DFT results

α-Al2O3 [R-3c, #167], complex of a lanthanum atom occupying an aluminum lattice site and a missing oxygen atom, in the q = +2 charge state
functional: DFT-r2SCAN
average partial charge from Bader analysis of 2 oxygen atoms 3.6 Å away from the defect center: -1.67 e
Bader charge on a single O atom at 3.7 Å from the defect centre, the lower of 2 distinct values there: -1.69 e
net Bader charge of one oxygen atom located 3.7 Å from the center of the defect, for the higher-valued of 2 kinds of site there: -1.58 e
Bader charge on a single O atom at 3.8 Å from the defect centre: -1.70 e
Bader charge on a single O atom at 3.9 Å from the defect centre: -1.66 e
Bader charge on a single Al atom at 4.3 Å from the defect centre: 2.50 e

hydroxylated m-HfO2(-111) with terminal and bridging OH coverages of 2.3 and 2.3 nm⁻², surface O atom (bonded to 2 H and Hf; 0.2 Å above the adsorbate-free surface's top heavy atom) beside intact adsorbed TiI4, at a coverage of 0.76/nm²
functional: r2SCAN on r2SCAN+rVV10 geometries
remark: a bond of the surface opens
ground-state partial charge on O from Bader analysis: -1.35 e
Bader charge of O with the core hole (hole charge included): -0.95 e

bare (0001)-oriented β-Si3N4 surface, O atom (in OH; bonded to H, and to Si of the surface; donating an H bond to N) of reacted HCOOH (split into OH (on Si) and CHO (on N and Si)), at a coverage of 0.67/nm²
functional: r2SCAN on r2SCAN+rVV10 geometries
remark: the surface is metastable, as it has a lower form; other products may be lower
ground-state partial charge on O from Bader analysis: -1.49 e
Bader charge of O with the core hole (hole charge included): -0.88 e
increase in the adsorbate's Bader electron population with the core hole (an overestimate of the charge transfer): 0.25

clean Pt(111) surface, O atom (in C4H10AlO; bonded to C and Al, and to Pt of the surface) of the adsorbed product of the step AlMe2(OiPr) → AlMe(OiPr)* + Me*, at a coverage of 0.94/nm²
functional: r2SCAN on r2SCAN+rVV10 geometries
remark: the program warned about the relaxation's electronic state; the product may have lower forms
ground-state partial charge on O from Bader analysis: -1.25 e
Bader charge of O with the core hole (hole charge included): -0.79 e
increase in the adsorbate's Bader electron population with the core hole (an overestimate of the charge transfer): 0.51